Relaxed structures from a DFT study of HfCp(NMe2)3 adsorbed on bare Pd(111)

They can include metastable forms and reference structures, such as a clean host or a free molecule. Learned potentials proposed many of the starting structures, and made any amorphous part.

A slab (C11H23HfN3Pd64), relaxed in r2SCAN+rVV10 with the first 32 atoms held:
102
Lattice="11.0037 0 0 -5.5019 9.5295 0 0 0 31" pbc="T T F"
Pd 0 1.589 5
Pd 2.751 1.589 5
Pd 5.503 1.589 5
Pd 8.254 1.589 5
Pd -1.375 3.971 5
Pd 1.375 3.971 5
Pd 4.127 3.971 5
Pd 6.878 3.971 5
Pd -2.751 6.354 5
Pd 0 6.354 5
Pd 2.751 6.354 5
Pd 5.503 6.354 5
Pd -4.127 8.736 5
Pd -1.375 8.736 5
Pd 1.375 8.736 5
Pd 4.127 8.736 5
Pd 1.375 0.794 7.246
Pd 4.127 0.794 7.246
Pd 6.878 0.794 7.246
Pd 9.629 0.794 7.246
Pd 0 3.177 7.246
Pd 2.751 3.177 7.246
Pd 5.503 3.177 7.246
Pd 8.254 3.177 7.246
Pd -1.375 5.559 7.246
Pd 1.375 5.559 7.246
Pd 4.127 5.559 7.246
Pd 6.878 5.559 7.246
Pd -2.751 7.942 7.246
Pd 0 7.942 7.246
Pd 2.751 7.942 7.246
Pd 5.503 7.942 7.246
Pd -1.371 2.377 9.446
Pd 1.377 2.378 9.448
Pd 4.135 2.377 9.454
Pd 6.875 2.377 9.454
Pd -2.748 4.771 9.456
Pd 0.004 4.802 9.482
Pd 2.756 4.771 9.455
Pd 5.505 4.764 9.463
Pd -4.117 7.141 9.461
Pd 4.125 7.14 9.46
Pd -5.5 9.525 9.455
Pd -2.718 9.507 9.494
Pd 2.721 9.505 9.491
Pd -1.347 7.161 9.613
Pd 1.358 7.159 9.604
Pd 0.003 9.495 9.605
Pd 0.009 1.576 11.728
Pd 2.745 1.6 11.678
Pd 5.508 1.62 11.715
Pd 8.273 1.599 11.675
Pd -1.38 3.941 11.672
Pd 1.392 3.944 11.668
Pd 4.141 3.971 11.716
Pd 6.877 3.968 11.714
Pd -2.785 6.327 11.733
Pd 2.79 6.332 11.73
Pd 5.505 6.337 11.726
Pd -4.145 8.725 11.694
Pd 4.153 8.726 11.687
Pd 0 6.318 11.982
Pd -1.4 8.736 12.006
Pd 1.403 8.739 12.012
H 2.792 1.394 13.814
H 8.211 1.393 13.82
H -1.155 4.074 13.842
H 1.227 4.086 13.822
H -3.908 8.867 13.923
H 3.925 8.857 13.908
H 2.137 5.572 14.139
N 0.028 5.816 14.087
N -1.805 9.031 14.123
N 1.824 9.023 14.138
H 6.49 1.448 14.234
H 4.527 1.46 14.163
H -2.074 5.543 14.207
H 3.117 7.344 14.339
H -3.092 7.352 14.326
C 3.606 0.935 14.415
C 7.422 0.922 14.444
C -1.147 5.013 14.434
C 1.225 5.032 14.403
Hf 0.009 7.934 14.539
C -3.081 8.427 14.514
C 3.107 8.421 14.514
H 3.351 1.115 15.468
H 7.715 1.082 15.49
H -1.137 4.724 15.494
H 1.257 4.752 15.464
H -3.292 8.623 15.576
H 3.332 8.631 15.57
H 0.145 5.565 16.845
C 0.063 6.638 16.828
H -2.135 6.949 16.784
C -1.14 7.367 16.8
C 1.138 7.541 16.843
H 4 0.03 16.905
H 6.654 0.243 16.945
H 2.183 7.276 16.874
C -0.805 8.741 16.855
C 0.596 8.852 16.874

A slab (C11H23HfN3Pd64), relaxed in r2SCAN+rVV10 with the first 32 atoms held:
102
Lattice="11.0037 0 0 -5.5019 9.5295 0 0 0 31" pbc="T T F"
Pd 0 1.589 5
Pd 2.751 1.589 5
Pd 5.503 1.589 5
Pd 8.254 1.589 5
Pd -1.375 3.971 5
Pd 1.375 3.971 5
Pd 4.127 3.971 5
Pd 6.878 3.971 5
Pd -2.751 6.354 5
Pd 0 6.354 5
Pd 2.751 6.354 5
Pd 5.503 6.354 5
Pd -4.127 8.736 5
Pd -1.375 8.736 5
Pd 1.375 8.736 5
Pd 4.127 8.736 5
Pd 1.375 0.794 7.246
Pd 4.127 0.794 7.246
Pd 6.878 0.794 7.246
Pd 9.629 0.794 7.246
Pd 0 3.177 7.246
Pd 2.751 3.177 7.246
Pd 5.503 3.177 7.246
Pd 8.254 3.177 7.246
Pd -1.375 5.559 7.246
Pd 1.375 5.559 7.246
Pd 4.127 5.559 7.246
Pd 6.878 5.559 7.246
Pd -2.751 7.942 7.246
Pd 0 7.942 7.246
Pd 2.751 7.942 7.246
Pd 5.503 7.942 7.246
Pd -1.375 2.387 9.448
Pd 0.003 0 9.453
Pd 2.758 0.025 9.509
Pd 5.503 0.023 9.514
Pd 1.41 2.373 9.507
Pd 6.846 2.371 9.503
Pd 2.776 4.743 9.487
Pd 5.484 4.742 9.478
Pd 0.015 4.761 9.468
Pd 8.249 4.761 9.462
Pd -4.119 7.143 9.452
Pd 1.374 7.146 9.46
Pd 4.128 7.142 9.457
Pd -1.372 7.157 9.471
Pd 2.752 9.528 9.455
Pd 4.126 2.344 9.694
Pd -0.019 1.595 11.677
Pd 8.278 1.593 11.679
Pd -1.367 3.984 11.721
Pd 1.372 3.994 11.725
Pd 6.901 3.996 11.707
Pd -2.734 6.347 11.725
Pd 0.003 6.348 11.73
Pd 2.755 6.36 11.698
Pd 5.512 6.358 11.694
Pd -4.132 8.704 11.684
Pd -1.368 8.715 11.724
Pd 1.388 8.713 11.698
Pd 4.13 8.727 11.709
Pd 4.14 3.985 11.859
Pd 2.73 1.598 12.041
Pd 5.519 1.604 12.034
H 4.965 5.35 13.701
H -4.215 8.962 13.741
H 1.566 9.137 13.738
H 0.072 1.436 13.835
H 8.138 1.7 13.859
H 2.314 4.986 13.979
N 2.174 1.326 14.148
N 6.045 1.431 14.14
H 7.217 3.2 14.12
H 0.863 2.993 14.195
H -2.486 8.905 14.203
H -0.139 8.952 14.258
C 6.27 0.007 14.408
C 0.871 1.929 14.431
C 7.29 2.151 14.416
C -3.431 9.414 14.393
C 4.469 4.824 14.518
Hf 4.078 2.276 14.625
C 3.073 4.665 14.686
H -3.748 9.207 15.421
H 1.134 9.375 15.427
H 0.595 1.786 15.487
H 7.551 2.091 15.484
C 5.109 4.314 15.679
C 2.852 4.06 15.946
H 6.172 4.322 15.87
N 4.131 1.087 16.355
H 1.892 3.805 16.369
C 4.106 3.874 16.568
H 2.042 1.162 16.697
H 6.21 1.294 16.705
C 2.973 0.951 17.217
C 5.299 0.976 17.207
H 4.269 3.46 17.55
H -2.598 9.466 17.637
H -0.055 9.473 17.557
H 3.026 1.643 18.076
H 5.198 1.6 18.111

The free adsorbate (C11H23HfN3), relaxed in r2SCAN+rVV10:
38
C11H23HfN3
Hf 0.009 -0.048 0.308
C 1.083 -0.615 2.508
C 0.653 0.73 2.631
C -0.757 0.737 2.619
C -1.202 -0.602 2.49
C -0.064 -1.438 2.432
H 2.111 -0.948 2.481
H 1.296 1.593 2.706
H -1.387 1.612 2.678
H -2.228 -0.933 2.443
H -0.071 -2.511 2.321
C 1.625 2.48 -0.187
N 1.504 1.077 -0.518
C 2.571 0.652 -1.395
H 2.555 2.703 0.363
H 1.626 3.106 -1.092
H 0.785 2.811 0.432
H 2.455 -0.4 -1.658
H 2.578 1.234 -2.33
H 3.563 0.782 -0.933
C -2.998 1.106 0.084
N -1.683 0.817 -0.441
C -1.584 1.3 -1.811
H -3.102 0.758 1.11
H -3.21 2.187 0.068
H -3.783 0.621 -0.516
H -1.752 2.386 -1.868
H -0.597 1.092 -2.23
H -2.333 0.82 -2.458
C -0.724 -2.283 -1.757
N 0.185 -1.781 -0.748
C 1.227 -2.743 -0.463
H -0.199 -2.487 -2.702
H -1.198 -3.225 -1.443
H -1.515 -1.559 -1.956
H 0.819 -3.697 -0.092
H 1.922 -2.362 0.29
H 1.818 -2.973 -1.362

A slab (C11H23HfN3Pd64), relaxed in rev-vdW-DF2 with the first 32 atoms held:
102
Lattice="11.0752 0 0 -5.5376 9.5914 0 0 0 31.2015" pbc="T T F"
Pd 0 1.599 5.032
Pd 2.769 1.599 5.032
Pd 5.539 1.599 5.032
Pd 8.308 1.599 5.032
Pd -1.384 3.997 5.032
Pd 1.384 3.997 5.032
Pd 4.154 3.997 5.032
Pd 6.923 3.997 5.032
Pd -2.769 6.395 5.032
Pd 0 6.395 5.032
Pd 2.769 6.395 5.032
Pd 5.539 6.395 5.032
Pd -4.154 8.793 5.032
Pd -1.384 8.793 5.032
Pd 1.384 8.793 5.032
Pd 4.154 8.793 5.032
Pd 1.384 0.799 7.293
Pd 4.154 0.799 7.293
Pd 6.923 0.799 7.293
Pd 9.692 0.799 7.293
Pd 0 3.198 7.293
Pd 2.769 3.198 7.293
Pd 5.539 3.198 7.293
Pd 8.308 3.198 7.293
Pd -1.384 5.595 7.293
Pd 1.384 5.595 7.293
Pd 4.154 5.595 7.293
Pd 6.923 5.595 7.293
Pd -2.769 7.994 7.293
Pd 0 7.994 7.293
Pd 2.769 7.994 7.293
Pd 5.539 7.994 7.293
Pd -0.002 0.003 9.51
Pd -1.384 2.398 9.509
Pd 1.381 2.398 9.508
Pd 4.159 2.396 9.516
Pd 6.916 2.396 9.517
Pd -2.77 4.803 9.518
Pd -0.002 4.837 9.548
Pd 2.77 4.804 9.515
Pd 5.538 4.796 9.524
Pd -4.148 7.19 9.518
Pd 4.147 7.19 9.516
Pd -2.738 9.574 9.549
Pd 2.732 9.572 9.55
Pd -1.359 7.209 9.671
Pd 1.36 7.208 9.659
Pd 0 9.562 9.669
Pd 2.755 1.62 11.746
Pd 1.391 3.98 11.74
Pd -4.178 8.793 11.75
Pd 4.171 8.794 11.744
Pd -0.001 1.598 11.798
Pd 5.54 1.639 11.794
Pd 8.318 1.618 11.753
Pd -1.396 3.977 11.752
Pd 4.159 4.004 11.789
Pd 6.916 4 11.793
Pd -2.804 6.373 11.798
Pd 2.795 6.38 11.791
Pd 5.534 6.386 11.792
Pd -0.01 6.371 12.09
Pd -1.412 8.807 12.074
Pd 1.4 8.81 12.097
H 2.809 1.389 13.927
H 1.243 4.142 13.897
H 3.954 8.84 13.909
H -3.943 8.895 13.943
H 8.294 1.355 13.994
H -1.17 4.129 14.002
N 0.038 5.867 14.234
N 1.859 9.032 14.245
N -1.835 9.066 14.205
H 4.553 1.43 14.287
H 2.16 5.614 14.309
H -3.115 7.364 14.323
H 6.571 1.402 14.439
H -2.072 5.601 14.432
H 3.137 7.32 14.356
C 3.617 0.907 14.528
C 1.234 5.065 14.528
C -3.121 8.44 14.546
C 7.509 0.859 14.614
C -1.133 5.062 14.613
C 3.151 8.401 14.551
Hf 0.004 7.993 14.651
H 3.366 1.07 15.594
H 1.242 4.724 15.581
H -3.377 8.596 15.612
H 3.447 8.591 15.601
H 7.813 0.961 15.675
H -1.07 4.76 15.677
H -1.871 6.572 16.929
C -1.026 7.257 16.93
C -1.102 8.666 16.948
H 6.009 0.653 16.978
H 0.747 5.895 17.034
C 0.349 6.902 16.976
C 1.11 8.09 16.986
H -2.015 9.25 16.972
C 0.208 9.191 16.953
H 2.191 8.147 17.054

A slab (C11H23HfN3Pd64), relaxed in vdW-DF2 with the first 32 atoms held:
102
Lattice="11.5682 0 0 -5.7841 10.0183 0 0 0 32.5903" pbc="T T F"
Pd 0 1.671 5.256
Pd 2.892 1.671 5.256
Pd 5.785 1.671 5.256
Pd 8.677 1.671 5.256
Pd -1.446 4.175 5.256
Pd 1.445 4.175 5.256
Pd 4.339 4.175 5.256
Pd 7.231 4.175 5.256
Pd -2.892 6.68 5.256
Pd 0 6.68 5.256
Pd 2.892 6.68 5.256
Pd 5.785 6.68 5.256
Pd -4.339 9.184 5.256
Pd -1.446 9.184 5.256
Pd 1.445 9.184 5.256
Pd 4.339 9.184 5.256
Pd 1.445 0.835 7.618
Pd 4.339 0.835 7.618
Pd 7.231 0.835 7.618
Pd 10.123 0.835 7.618
Pd 0 3.34 7.618
Pd 2.892 3.34 7.618
Pd 5.785 3.34 7.618
Pd 8.677 3.34 7.618
Pd -1.446 5.844 7.618
Pd 1.445 5.844 7.618
Pd 4.339 5.844 7.618
Pd 7.231 5.844 7.618
Pd -2.892 8.349 7.618
Pd 0 8.349 7.618
Pd 2.892 8.349 7.618
Pd 5.785 8.349 7.618
Pd 0.002 0 9.928
Pd -1.441 2.501 9.92
Pd 1.445 2.502 9.922
Pd 4.346 2.499 9.93
Pd 7.226 2.501 9.93
Pd -2.891 5.019 9.933
Pd 2.894 5.019 9.933
Pd 5.786 5.01 9.946
Pd -4.329 7.511 9.936
Pd 4.333 7.509 9.936
Pd 0.001 5.064 9.971
Pd -2.845 9.99 9.982
Pd 2.848 9.989 9.976
Pd -1.412 7.535 10.12
Pd 1.422 7.531 10.114
Pd 0.003 9.978 10.112
Pd 8.7 1.684 12.25
Pd -1.448 4.144 12.249
Pd 1.46 4.147 12.248
Pd 0.01 1.661 12.314
Pd 2.882 1.685 12.256
Pd 5.79 1.711 12.294
Pd 4.35 4.175 12.31
Pd 7.232 4.173 12.311
Pd -2.932 6.654 12.31
Pd 2.941 6.655 12.314
Pd 5.789 6.668 12.318
Pd -4.356 9.18 12.272
Pd 4.366 9.181 12.262
Pd 0.003 6.658 12.639
Pd -1.458 9.184 12.68
Pd 1.467 9.184 12.673
H 8.509 1.346 14.651
H 3.096 1.363 14.654
H -1.211 4.505 14.677
H 1.231 4.502 14.661
H 3.964 9.247 14.738
H -3.936 9.278 14.762
N 0.014 6.237 14.941
H -2.107 5.975 15.05
H 2.136 5.968 15.026
N 1.853 9.444 14.996
N -1.819 9.459 14.991
H 4.811 1.409 15.054
H 6.804 1.399 15.094
H 3.15 7.747 15.176
H -3.126 7.772 15.189
C 3.874 0.902 15.278
C 7.743 0.884 15.29
C -1.194 5.426 15.276
C 1.223 5.422 15.261
Hf 0.015 8.367 15.45
C -3.127 8.847 15.367
C 3.16 8.821 15.353
H 8.038 1.05 16.335
H 3.607 1.08 16.328
H -1.196 5.139 16.335
H 1.238 5.132 16.32
H -3.353 9.04 16.425
H 3.401 9.014 16.408
H 0.083 5.989 17.843
C 0.044 7.064 17.826
H -2.147 7.475 17.823
H 2.199 7.629 17.849
C -1.135 7.85 17.813
C 1.164 7.932 17.825
H 4.382 0.05 17.911
H 7.055 0.147 17.92
C -0.741 9.22 17.853
C 0.673 9.271 17.858
